First-principles data

surface-hydroxylated m-HfO2(-111) (2.3 OH_t and 2.3 OH_br per nm²), C atom (bonded to 3 H and C; one of 2 alike) of intact adsorbed SiH3(NEt2), at a coverage of 0.76/nm² by HSE06 ΔSCF on r2SCAN+rVV10 geometries (remark: its lab check passed, but had no case like this) → core-level C 1s binding energy (from the vacuum level of the adsorbate-free surface, calibrated to one measured line) 289.55 eV